Computed values

When orthorhombic ordered Mg0.5Cd0.5Se (No. 33) is calculated with evGW0 from r²SCAN, the minimum direct band gap (evGW0) is 3.36 eV. When AgCd2AlSe4 (I-42m) is calculated with r²SCAN, from the elastic constants, the polycrystalline longitudinal sound velocity is 3.82 km s⁻¹, the polycrystalline transverse sound velocity is 1.78 km s⁻¹ and the θD from the elastic constants Cij is 198 K. We ran r²SCAN+U on rhombohedral KCrO2 (potassium chromite) (No. 166) and found that its magnetic moment per atom is 0.00 Bohr magnetons per atom. We ran AMSET without the carriers' screening of phonons (r²SCAN's bands fitted to HSE06's, with spin-orbit coupling) on monoclinic mercury zinc telluride HgZn2Te3 (No. 9) and found that its Fröhlich scattering fraction for holes in the impurity-free crystal at 300 K is 96 %, its ratio of the maximum p-type power factor along the best axis to the worst-axis power factor at the same carrier concentration (AMSET, 300 K) is 1.0, its maximum p-type power factor along the best axis at 300 K from AMSET is 8.2 μW/(cm K²), its AMSET electrical conductivity at 300 K for a hole concentration of 10¹⁹ cm⁻³ is 84 S/cm and its μh (p = 10¹⁹ cm⁻³, 300 K, AMSET) is 52 cm²/Vs. When TiN (Fm-3m) is measured, the band gap is 0 eV (rock-salt (B1), a metal, no gap). We ran r²SCAN+DMFT at 600 K with no U on the anions on osbornite (titanium nitride) and found that its DMFT optical spectral weight below 0.5 eV relative to band theory is 89 %, its T_vis of a 10 nm metal film from DMFT is 71 %, its flat-surface solar absorptivity calculated by DMFT is 25.1 %, its DMFT-calculated linear absorption coefficient for 5000 nm light is 72.2 per μm, its reflectivity at 5000 nm (DMFT) is 97 % and its energy gap of the paramagnetic phase in the DMFT optical-response calculation is 0.0 eV. We ran r²SCANh on monoclinic lanthanum silver oxide La3AgO6 (No. 10) and found that its heat of formation is -2.86 eV/atom. When triclinic BaSi7P10 (No. 1) is calculated with a model fitted to full electron-phonon transport (PBEsol, on bands fitted to HSE06's, with spin-orbit coupling) (remark: not converged), the p-type PF_max (averaged over directions, model fitted to full electron-phonon matrix elements) is 5.6 μW/(cm K²). We ran r²SCAN+U+rVV10 on triclinic copper metavanadate and found that its r2SCAN+U BTE 4ph share of heat-carrying phonon scattering at T = 300 K is 11.6 % and its thermal-conductivity-weighted median phonon mean free path Λ50 at 300 K (Boltzmann transport, r2SCAN with Hubbard U) is 7.2 nm. We ran r²SCAN+rVV10 on monoclinic mercury cadmium sulfide HgCd2S3 (No. 9) and found that its mean longitudinal optical phonon energy ħω_LO is 28 meV and its total (electronic + ionic) dielectric constant used for polaron modeling is 12.1. When a (310)-oriented surface of tetragonal Hf-Co compound Hf2Co (No. 140) is calculated with r2SCAN, the surface energy γ is 2.14 J/m². We ran r2SCAN on tetragonal Al2SiO5 (No. 141) and found that its magnetic moment per atom is 0.00 Bohr magnetons per atom. When Ni3Zn (Pm-3m) is calculated with r2SCAN, the cell volume per atom is 11.0 Å³/atom.